Relaxed structures from a DFT study of these cases:
- an N vacancy with added O near the interface of SiO2 on Si3N4 (model 2)
- an N vacancy near the interface of SiO2 on Si3N4 (model 2)

They can include metastable forms and reference structures, such as a clean host or a free molecule. Learned potentials proposed many of the starting structures, and made any amorphous part.

A periodic cell (H17N80O72Si94, charge +2, net moment 1 μB), relaxed in HSE06:
263
Lattice="11.3 0 0 0 11.3 0 -0.2279 0.9257 25.4412" pbc="T T T"
Si 1.526 0.647 0.124
O 9.877 2.141 0.105
O 3.11 3.388 0.131
O 10.482 9.251 0.103
H 6.322 5.009 0.268
N 7.214 5.174 0.717
H 2.439 9.143 0.683
H 7.539 9.01 0.843
Si 8.708 1.285 0.854
N 2.104 5.81 0.906
O 10.709 6.549 0.861
O 2.912 0.918 0.974
N 0.335 0.135 1.215
H 2.648 6.613 1.196
N 6.938 8.291 1.209
N 7.34 2.341 1.328
Si 0.236 9.684 1.262
Si 3.098 2.457 1.454
N 1.836 9.077 1.494
N 9.57 4.224 1.558
Si 7.295 6.627 1.597
Si 7.864 3.951 1.749
H 5.651 0.428 1.862
N 1.579 2.979 2.219
Si 1.718 4.784 2.214
Si 10.177 5.728 2.17
Si 6.007 1.771 2.352
N 9.202 0.808 2.466
N 4.489 2.718 2.471
Si 5.868 8.332 2.545
N 5.902 6.648 2.562
Si 10.792 0.166 2.712
N 8.706 6.515 2.696
N 10.803 9.746 2.809
N 4.308 8.875 2.94
H 5.305 5.972 2.99
Si 2.667 9.273 3.002
N 0.344 5.471 3.073
H 10.063 9.136 3.118
H 2.787 0.323 3.26
N 7.444 4.254 3.448
N 2.754 4.854 3.59
N 2.815 10.807 3.847
Si 8.438 1.201 3.945
N 6.779 1.714 3.936
Si 1.125 2.41 3.856
Si 3.795 3.493 3.913
N 0.288 0.91 4.05
Si 8.088 5.697 4.088
N 6.456 8.906 4.122
N 1.942 8.248 4.187
H 0.967 8.517 4.29
Si 1.235 5.039 4.501
N 2.672 2.372 4.582
Si 4.798 8.776 4.612
Si 6.692 3.31 4.674
N 9.174 2.433 4.974
N 0.361 3.575 4.973
N 5.037 3.719 5.068
N 9.527 5.495 5.09
N 4.234 7.198 5.205
N 8.848 11.259 5.163
N 7.007 6.39 5.258
Si 7.298 8.108 5.349
Si 9.987 3.886 5.448
Si 2.575 7.397 5.505
N 8.981 8.242 5.51
Si 3.366 11.09 5.465
Si 0.463 11.502 5.662
N 1.755 5.884 5.824
N 4.279 9.754 5.898
Si 9.454 9.838 5.929
N 11.199 9.88 5.921
N 4.305 1.061 6.213
Si 9.211 1.274 6.234
Si 2.881 1.982 6.212
N 7.376 3.765 6.209
Si 5.508 6.694 6.16
N 1.982 0.472 6.323
Si 9.566 6.784 6.315
N 6.256 8.194 6.74
N 10.817 1.168 6.776
Si 4.849 3.831 6.818
N 11 7.209 7.138
N 2.057 8.008 7.074
Si 0.522 8.797 7.144
N 3.162 3.412 7.183
Si 7.216 5.172 7.244
N 10.212 3.916 7.259
N 5.458 5.421 7.285
Si 1.247 6.448 7.327
Si 5.356 9.552 7.261
Si 11.229 2.618 7.441
N 8.836 10.035 7.526
N 8.242 1.435 7.615
N 8.585 6.169 7.583
N 6.175 11.034 7.595
Si 5.055 1.043 7.732
Si 7.312 2.836 7.686
N 5.643 2.629 7.812
H 9.079 9.294 8.171
Si 7.763 11.173 8.157
Si 9.259 4.844 8.494
H 11.118 10.48 8.532
N 1.04 2.63 8.638
Si 2.356 3.787 8.635
N 0.173 9.54 8.629
N 7.728 4.134 8.669
N 1.796 5.461 8.681
N 4.66 9.326 8.772
H 4.171 8.446 8.969
N 4.261 0.775 9.279
H 7.883 11.043 9.617
N 10.016 5.22 9.975
Si 4.547 10.512 9.96
N 3.185 3.392 10.119
Si 2.216 6.388 10.073
N 3.712 7.236 10.075
Si 0.607 2.001 10.219
Si 0.076 8.848 10.178
H 4.586 6.785 10.3
N 10.342 1.315 10.441
N 1.391 7.839 10.43
Si 3.537 1.742 10.485
N 9.794 8.177 10.589
H 7.14 8.664 10.668
N 1.925 1.098 10.768
Si 9.694 6.546 11.002
N 3.144 10.054 10.963
N 0.652 3.455 11.113
Si 2.937 8.379 11.126
N 0.272 10.171 11.242
N 5.804 10.744 11.172
Si 10.701 4.493 11.43
N 7.88 1.641 11.473
Si 2.227 3.922 11.484
Si 8.348 8.623 11.481
Si 10.275 11.179 11.463
H 7.234 2.412 11.595
N 2.268 5.569 11.583
Si 1.794 10.933 11.605
O 8.139 6.579 11.68
Si 9.496 2.018 11.866
N 8.717 10.37 11.925
Si 7.261 11.419 11.864
N 4.343 1.606 12.055
N 10.819 6.014 12.188
N 9.627 3.591 12.375
O 4.733 5.436 12.385
Si 5.024 11.391 12.566
N 3.243 7.839 12.704
Si 3.305 6.154 12.824
N 10.294 0.87 12.882
O 2.622 3.361 12.934
O 7.172 4.079 13.026
N 8.233 8.361 13.243
N 1.581 11.13 13.335
Si 5.795 4.83 13.434
Si 7.894 6.705 13.405
H 3.558 8.467 13.424
N 6.486 11.586 13.41
Si 3.912 2.561 13.453
O 4.064 10.499 13.488
Si 8.672 4.072 13.702
Si 8.938 9.787 13.782
Si 10.636 6.377 13.878
O 6.442 6.254 13.992
Si -0.006 11.342 13.971
O 4.983 3.592 14.123
O 10.521 9.876 14.061
N 9.04 5.691 14.159
O 3.011 5.721 14.353
Si 2.928 11.281 14.358
O 3.489 1.495 14.581
O 8.839 2.975 14.861
O 0.456 5.767 14.861
O 8.202 10.518 14.996
Si 6.79 11.351 15.067
O 0.169 0.72 15.39
Si 1.921 5.595 15.55
O 5.633 10.482 15.778
O 2.918 10.581 15.791
O 7.026 1.408 15.915
O 1.907 4.113 16.181
Si 8.301 2.345 16.274
O 2.27 6.728 16.64
Si 4.279 10.215 16.631
Si 10.965 0.886 16.923
O 9.403 1.34 16.916
O 4.113 8.656 16.959
O 7.876 3.615 17.175
O 2.991 2.031 17.33
Si 1.772 3.076 17.419
O 9.031 6.043 17.445
O 0.418 2.2 17.455
O 10.697 8.142 17.56
O 0.05 10.779 17.645
Si 3.005 7.724 17.696
O 4.328 11.127 17.944
Si 7.922 4.994 18.041
O 6.427 5.647 18.121
Si 10.145 6.821 18.346
O 1.831 8.721 18.316
Si 0.275 9.303 18.317
Si 3.733 1.209 18.499
O 3.958 6.825 18.678
O 1.804 3.899 18.794
O 0.134 5.915 18.757
O 4.923 2.146 19.046
Si 5.266 6.008 19.226
O 8.504 4.669 19.502
O 2.686 0.894 19.702
Si 0.858 4.817 19.721
O 9.441 7.319 19.718
O 10.922 9.447 19.81
O 4.701 4.628 19.855
O 8.775 2.184 20.088
Si 4.947 3.121 20.338
O 10.944 3.911 20.336
O 6.004 6.803 20.436
Si 9.342 3.691 20.467
Si 9.904 8.515 20.695
O 6.445 11.806 20.746
O 1.909 5.463 20.769
Si 7.485 1.734 20.971
O 6.43 2.99 20.992
Si 2.945 1.193 21.276
O 3.743 2.631 21.34
O 8.549 9.176 21.288
O 3.99 11.379 21.838
O 10.785 7.947 21.927
O 8.932 4.015 21.984
Si 5.912 6.534 22.04
O 1.534 1.128 22.073
Si 2.675 6.051 22.09
Si 5.579 11.35 22.079
O 2.121 7.561 22.194
O 4.294 6.257 22.258
O 6.115 9.881 22.341
O 8.175 1.348 22.396
O 6.657 5.227 22.601
Si 7.517 9.122 22.551
O 1.121 9.929 22.567
Si 0.836 8.36 22.707
O 6.859 7.651 22.784
Si 0.798 11.403 23.111
Si 7.931 4.446 23.177
O 2.133 5.063 23.253
O 5.889 0.953 23.416
O 10.489 11.546 23.372
Si 7.345 1.587 23.766
O 8.365 9.838 23.763
O 7.259 3.181 23.95
O 8.896 5.201 24.234
O 0.638 8.003 24.259
Si 9.356 10.964 24.427
O 1.048 2.836 24.566
Si 1.565 4.382 24.585
O 1.515 11.604 24.566
N 0.166 5.268 25.109
N 8.249 12.212 25.092
Si 9.872 4.67 25.428
Si 0.453 6.95 25.432

A periodic cell (H17N80O72Si94, charge +1), relaxed in HSE06:
263
Lattice="11.3 0 0 0 11.3 0 -0.2279 0.9257 25.4412" pbc="T T T"
Si 1.52 0.653 0.105
O 9.868 2.149 0.097
O 3.104 3.388 0.108
O 10.489 9.255 0.096
H 6.32 5.035 0.294
N 7.221 5.195 0.726
H 2.438 9.161 0.674
O 10.697 6.555 0.82
Si 8.703 1.297 0.859
N 2.107 5.812 0.871
H 7.563 9.026 0.861
O 2.902 0.932 0.958
N 0.328 0.149 1.202
H 2.653 6.617 1.152
N 6.949 8.31 1.211
N 7.339 2.361 1.331
Si 0.234 9.699 1.26
Si 3.09 2.471 1.444
N 1.837 9.099 1.487
N 9.574 4.241 1.551
Si 7.297 6.646 1.614
Si 7.869 3.972 1.759
H 5.655 0.45 1.873
N 1.574 3.002 2.202
Si 1.722 4.809 2.197
Si 10.181 5.753 2.151
Si 6.004 1.796 2.361
N 9.202 0.832 2.466
N 4.481 2.735 2.465
N 5.881 6.676 2.541
Si 5.869 8.361 2.542
Si 10.792 0.189 2.711
N 8.716 6.532 2.704
N 10.803 9.769 2.802
N 4.31 8.912 2.932
N 0.357 5.535 3.037
H 5.329 6.012 3.042
Si 2.668 9.302 2.996
H 10.088 9.151 3.149
H 2.727 0.357 3.258
N 7.452 4.283 3.455
N 2.753 4.882 3.569
Si 1.107 2.449 3.848
N 2.801 10.838 3.836
Si 8.44 1.235 3.949
N 6.779 1.749 3.94
Si 3.786 3.519 3.908
N 0.278 0.941 4.048
Si 8.115 5.713 4.111
N 6.457 8.937 4.114
N 1.946 8.268 4.173
H 0.973 8.543 4.286
Si 1.224 5.078 4.474
N 2.656 2.407 4.576
Si 4.798 8.805 4.606
Si 6.691 3.346 4.685
N 0.342 3.629 4.898
N 9.176 2.465 4.978
N 5.029 3.752 5.062
N 9.539 5.511 5.124
N 7.014 6.428 5.247
N 4.24 7.219 5.188
N 8.85 11.287 5.157
Si 7.298 8.142 5.349
Si 10.02 3.896 5.478
Si 2.58 7.416 5.492
N 8.979 8.27 5.53
Si 3.349 11.129 5.457
Si 0.447 0.234 5.666
N 1.759 5.903 5.806
N 4.251 9.78 5.877
Si 9.445 9.871 5.949
N 11.192 9.907 5.912
N 4.276 1.103 6.208
Si 9.203 1.303 6.228
Si 2.852 2.02 6.211
N 7.367 3.809 6.219
Si 5.514 6.722 6.153
N 1.964 0.503 6.319
Si 9.561 6.806 6.342
N 6.239 8.233 6.725
N 10.806 1.198 6.79
Si 4.835 3.863 6.818
N 11.01 7.219 7.131
N 2.06 8.025 7.054
Si 0.519 8.807 7.126
N 3.147 3.441 7.188
Si 5.331 9.595 7.242
N 10.212 3.913 7.311
Si 7.217 5.199 7.28
N 5.456 5.455 7.283
Si 1.257 6.46 7.318
N 8.811 10.094 7.532
N 6.138 11.083 7.513
N 8.225 1.482 7.585
Si 11.121 2.565 7.648
N 8.589 6.191 7.615
Si 5.021 1.081 7.734
Si 7.298 2.873 7.69
N 5.629 2.664 7.806
Si 7.706 11.231 8.118
H 9.112 9.409 8.213
Si 9.261 4.873 8.56
N 0.141 9.529 8.601
H -0.031 10.521 8.55
N 1.053 2.637 8.712
Si 2.357 3.801 8.656
N 7.72 4.16 8.688
N 1.797 5.479 8.678
N 4.641 9.388 8.755
H 4.162 8.502 8.954
N 4.243 0.826 9.295
H 7.712 11.206 9.553
N 10.029 5.231 10.042
N 3.708 7.27 10.032
Si 4.526 10.556 9.971
N 3.193 3.419 10.146
Si 2.213 6.42 10.066
Si 0.049 8.838 10.159
Si 0.636 2.081 10.325
H 4.587 6.825 10.254
N 10.344 1.457 10.396
N 1.389 7.864 10.434
N 9.785 8.14 10.532
Si 3.567 1.775 10.559
H 7.16 8.515 10.647
N 1.943 1.154 10.89
N 3.111 10.081 10.937
Si 9.619 6.554 11.059
Si 2.945 8.408 11.102
N 0.669 3.54 11.193
N 0.233 10.218 11.154
N 5.787 10.782 11.155
N 8.691 10.484 11.349
Si 10.219 11.236 11.3
Si 8.398 8.811 11.368
N 7.837 1.714 11.491
Si 2.255 3.983 11.51
Si 10.708 4.564 11.545
N 2.28 5.629 11.585
Si 1.753 10.926 11.617
H 7.188 2.457 11.715
O 8.078 6.372 11.668
Si 7.315 11.416 11.773
Si 9.463 2.057 11.88
N 4.429 1.648 12.122
N 10.761 6.113 12.302
O 4.716 5.39 12.41
N 9.633 3.617 12.452
Si 5.115 11.4 12.611
N 3.321 7.874 12.668
N 10.249 0.828 12.791
Si 3.328 6.194 12.821
O 2.653 3.42 12.95
N 8.342 8.4 13.074
O 7.145 4.028 13.167
Si 7.87 6.745 13.297
H 3.632 8.516 13.378
N 1.471 10.958 13.353
N 6.643 11.385 13.396
Si 3.897 2.577 13.505
Si 5.783 4.835 13.491
O 4.051 10.567 13.47
Si 8.667 4.099 13.778
O 6.419 6.308 13.936
Si 11.065 11.095 13.871
Si 10.537 6.435 14.018
Si 9.442 9.276 14.149
O 4.941 3.616 14.219
N 8.965 5.737 14.206
O 2.979 5.799 14.348
Si 2.845 11.253 14.333
O 3.314 1.503 14.557
O 10.398 7.981 14.55
O 8.897 2.998 14.936
O 0.417 5.784 14.897
Si 7.024 11.057 15.036
O 8.377 10.108 15.13
O -0.053 11.728 15.334
Si 1.898 5.621 15.54
O 5.739 10.324 15.734
O 7.235 1.165 15.846
O 2.975 10.549 15.767
O 1.949 4.128 16.152
Si 8.349 2.257 16.285
Si 4.359 10.175 16.57
O 2.257 6.726 16.66
Si 10.981 0.779 16.878
O 9.474 1.359 17.038
O 4.124 8.641 16.99
O 0.575 2.06 17.235
O 7.814 3.502 17.195
O 3.134 2.088 17.314
Si 1.839 3.039 17.34
O 9.028 5.957 17.456
O 10.692 8.087 17.601
Si 3.014 7.706 17.708
O 0.079 10.721 17.689
O 4.436 11.137 17.856
Si 7.908 4.9 18.029
O 6.427 5.587 18.115
Si 0.281 9.245 18.349
Si 10.126 6.758 18.358
O 1.837 8.674 18.365
Si 3.827 1.192 18.454
O 3.966 6.783 18.678
O 1.746 3.804 18.752
O 0.116 5.856 18.769
O 5.009 2.103 19.062
Si 5.274 5.966 19.217
O 8.488 4.593 19.5
O 2.763 0.844 19.645
Si 0.849 4.743 19.699
O 9.42 7.259 19.734
O 10.911 9.393 19.838
O 4.716 4.589 19.866
O 8.779 2.125 20.117
Si 4.972 3.084 20.345
O 10.937 3.851 20.345
O 6.013 6.769 20.425
Si 9.335 3.639 20.476
O 1.921 5.384 20.734
Si 9.877 8.466 20.702
O 6.448 11.76 20.773
Si 7.487 1.687 20.995
O 6.439 2.949 21.035
Si 2.956 1.149 21.229
O 3.746 2.589 21.317
O 8.523 9.14 21.286
O 3.984 11.343 21.841
O 1.533 1.087 22.012
O 8.924 3.986 21.989
Si 2.661 6.02 22.049
Si 5.903 6.51 22.028
O 10.746 7.918 21.953
O 2.083 7.526 22.121
Si 5.57 11.32 22.102
O 4.279 6.247 22.233
O 8.17 1.309 22.424
O 6.1 9.853 22.383
O 1.114 9.908 22.546
O 6.639 5.201 22.596
Si 7.508 9.096 22.563
Si 0.824 8.338 22.681
O 6.849 7.622 22.783
Si 0.799 11.388 23.082
Si 7.917 4.426 23.174
O 2.121 5.057 23.231
O 5.874 0.934 23.434
O 10.49 11.533 23.356
Si 7.332 1.569 23.784
O 8.368 9.825 23.762
O 7.245 3.163 23.954
O 8.876 5.196 24.226
O 0.668 7.998 24.239
Si 9.357 10.961 24.42
O 1.037 2.839 24.543
O 1.514 11.616 24.535
Si 1.556 4.383 24.569
N 0.155 5.271 25.083
N 8.249 12.206 25.104
Si 9.862 4.679 25.42
Si 0.45 6.95 25.41

A periodic cell (H17N80O72Si94, net moment 1 μB), relaxed in HSE06:
263
Lattice="11.3 0 0 0 11.3 0 -0.2279 0.9257 25.4412" pbc="T T T"
Si 1.514 0.651 0.136
O 9.86 2.133 0.105
O 3.1 3.379 0.119
O 10.492 9.257 0.112
H 6.308 5.012 0.379
H 2.427 9.153 0.689
N 7.232 5.166 0.762
O 10.682 6.536 0.824
Si 8.713 1.281 0.9
N 2.092 5.8 0.878
H 7.6 8.985 0.923
O 2.905 0.929 0.967
N 0.329 0.148 1.241
H 2.623 6.613 1.167
N 6.962 8.272 1.232
Si 0.229 9.698 1.292
N 7.344 2.34 1.355
Si 3.088 2.469 1.466
N 1.829 9.091 1.502
N 9.585 4.223 1.559
Si 7.305 6.611 1.666
Si 7.885 3.946 1.796
H 5.657 0.435 1.902
N 1.572 2.992 2.221
Si 1.719 4.801 2.222
Si 10.185 5.735 2.17
Si 6.008 1.78 2.394
N 9.214 0.831 2.507
N 4.483 2.726 2.479
N 5.851 6.645 2.533
Si 5.859 8.332 2.55
Si 10.803 0.185 2.771
N 8.729 6.5 2.751
N 10.8 9.764 2.829
N 4.301 8.89 2.932
N 0.358 5.538 3.047
Si 2.667 9.312 3.012
H 5.35 5.999 3.107
H 2.758 0.374 3.241
H 10.126 9.129 3.22
N 7.492 4.252 3.492
N 2.746 4.875 3.594
N 2.817 10.857 3.82
Si 1.102 2.44 3.892
Si 3.785 3.511 3.929
Si 8.454 1.223 4.004
N 6.788 1.732 3.967
N 0.264 0.935 4.118
N 6.449 8.916 4.112
Si 8.165 5.668 4.174
N 1.941 8.312 4.21
H 0.991 8.637 4.37
Si 1.204 5.075 4.498
N 2.66 2.393 4.59
Si 4.788 8.791 4.611
Si 6.709 3.327 4.718
N 0.343 3.626 4.912
N 9.172 2.438 5.055
N 5.049 3.752 5.057
N 9.567 5.46 5.209
N 7.012 6.413 5.233
N 4.224 7.212 5.208
N 8.839 11.26 5.195
Si 7.301 8.121 5.343
Si 2.564 7.44 5.524
N 8.984 8.239 5.535
Si 3.331 11.14 5.456
Si 10.067 3.831 5.617
Si 0.406 0.269 5.787
N 1.716 5.94 5.813
N 4.235 9.781 5.865
Si 9.446 9.841 5.972
N 11.188 9.905 5.971
N 4.265 1.105 6.207
Si 2.832 2.029 6.241
Si 5.517 6.703 6.15
N 1.961 0.504 6.345
Si 9.197 1.264 6.297
N 7.343 3.79 6.267
Si 9.558 6.787 6.39
N 6.232 8.222 6.714
Si 4.859 3.852 6.811
N 10.752 1.155 6.929
N 3.182 3.479 7.146
N 2.041 8.04 7.092
N 10.988 7.238 7.2
Si 0.505 8.833 7.212
Si 5.311 9.577 7.228
Si 7.196 5.175 7.345
N 5.451 5.452 7.297
Si 1.236 6.474 7.341
N 10.146 3.793 7.421
N 8.787 10.03 7.543
N 6.128 11.057 7.501
N 8.568 6.169 7.65
Si 5.021 1.061 7.719
N 8.195 1.438 7.654
Si 7.286 2.848 7.74
N 5.617 2.643 7.823
Si 10.818 2.363 8.14
Si 7.685 11.163 8.14
H 9.052 9.329 8.223
N 1.119 2.655 8.607
Si 2.357 3.804 8.596
Si 9.253 4.824 8.562
H 11.058 10.507 8.612
N 7.685 4.145 8.744
N 1.81 5.484 8.669
N 4.604 9.362 8.732
N 0.149 9.578 8.695
H 4.128 8.473 8.932
N 4.251 0.791 9.275
H 7.701 10.996 9.564
N 10.384 1.892 9.852
N 10.084 5.223 9.995
N 3.693 7.284 10.038
Si 4.491 10.52 9.952
N 3.212 3.409 10.116
Si 2.21 6.413 10.056
Si 0.745 2.171 10.213
Si 0.022 8.851 10.235
H 4.576 6.849 10.265
N 1.362 7.838 10.422
Si 3.556 1.754 10.504
H 7.099 8.441 10.5
N 9.755 8.113 10.587
N 1.928 1.123 10.773
N 3.076 10.079 10.946
Si 9.635 6.5 11.032
Si 2.898 8.406 11.104
N 5.768 10.709 11.129
N 7.847 1.588 11.197
N 0.74 3.516 11.243
Si 8.273 8.707 11.33
Si 9.503 1.949 11.388
H 7.259 2.39 11.391
N 0.232 10.097 11.383
N 8.648 10.37 11.45
Si 2.32 3.979 11.505
Si 10.717 4.494 11.476
N 2.301 5.623 11.578
O 8.075 6.269 11.594
Si 1.712 10.962 11.595
Si 7.305 11.361 11.7
N 4.411 1.604 12.078
N 9.578 3.474 12.206
N 10.765 6.034 12.274
Si 10.143 10.528 12.314
O 4.716 5.37 12.386
N 10.338 0.918 12.542
Si 5.116 11.372 12.562
N 3.298 7.872 12.673
Si 3.338 6.191 12.809
O 2.721 3.396 12.947
O 7.129 3.949 12.988
N 8.111 8.259 13.034
Si 7.834 6.59 13.232
N 1.598 11.371 13.311
N 6.642 11.448 13.34
Si 5.797 4.76 13.422
H 3.658 8.516 13.357
Si 3.97 2.547 13.475
O 4.094 10.512 13.46
Si 8.669 3.946 13.568
Si 0.26 1.139 13.75
O 6.422 6.18 13.953
Si 10.499 6.364 13.967
Si 9.253 9.153 13.989
N 8.962 5.578 14.1
O 5 3.578 14.204
O 2.977 5.782 14.333
Si 2.961 11.305 14.312
O 10.268 7.928 14.456
O 3.539 1.499 14.619
O 8.883 2.892 14.787
O 0.398 5.805 14.893
O 8.358 10.083 15.034
Si 7.016 11.058 14.967
O 11.073 11.772 15.163
Si 1.886 5.626 15.512
O 5.743 10.318 15.691
O 2.985 10.554 15.732
O 7.232 1.136 15.824
O 1.944 4.139 16.144
Si 8.346 2.252 16.188
Si 4.369 10.174 16.534
O 2.252 6.73 16.635
Si 10.951 0.781 16.743
O 9.474 1.403 16.999
O 4.129 8.643 16.964
O 0.609 2.016 17.103
O 7.824 3.528 17.07
O 3.143 2.107 17.332
Si 1.83 3.031 17.31
O 9.017 5.967 17.417
O 10.693 8.071 17.539
O 0.056 10.702 17.523
Si 3.01 7.712 17.673
O 4.439 11.134 17.826
Si 7.898 4.893 17.956
O 6.412 5.572 18.071
Si 10.116 6.763 18.319
O 1.827 8.693 18.309
Si 0.265 9.257 18.254
Si 3.833 1.18 18.447
O 1.673 3.767 18.733
O 3.959 6.784 18.651
O 0.097 5.859 18.757
O 5.022 2.076 19.064
Si 5.265 5.95 19.18
O 8.469 4.566 19.429
O 2.776 0.817 19.643
Si 0.819 4.737 19.687
O 9.41 7.291 19.686
O 10.885 9.437 19.741
O 4.7 4.57 19.821
O 8.761 2.123 20.12
Si 4.965 3.075 20.331
O 10.902 3.865 20.344
O 6.013 6.733 20.396
Si 9.3 3.648 20.452
Si 9.876 8.508 20.64
O 1.905 5.363 20.721
O 6.444 11.761 20.793
Si 7.477 1.693 21.011
O 6.424 2.954 21.038
Si 2.956 1.136 21.227
O 3.735 2.584 21.299
O 8.526 9.173 21.251
O 10.757 7.962 21.883
O 3.987 11.344 21.858
O 1.536 1.072 22.015
O 8.874 4.018 21.956
Si 2.647 6 22.041
Si 5.897 6.502 22.004
O 2.067 7.504 22.118
Si 5.572 11.321 22.124
O 4.268 6.244 22.197
O 8.168 1.321 22.436
O 6.106 9.854 22.396
Si 7.523 9.101 22.542
O 6.61 5.202 22.619
O 1.134 9.9 22.571
O 6.867 7.62 22.723
Si 0.815 8.332 22.673
Si 0.805 11.382 23.102
Si 7.9 4.43 23.181
O 2.125 5.033 23.228
O 10.493 11.522 23.361
O 5.879 0.932 23.453
O 8.387 9.815 23.746
Si 7.338 1.569 23.806
O 7.237 3.163 23.957
O 8.879 5.181 24.223
O 0.62 7.962 24.218
Si 9.361 10.953 24.433
O 1.033 2.827 24.557
Si 1.555 4.371 24.579
O 1.51 11.617 24.555
N 0.148 5.255 25.075
N 8.255 12.196 25.118
Si 9.859 4.662 25.429
Si 0.434 6.931 25.415
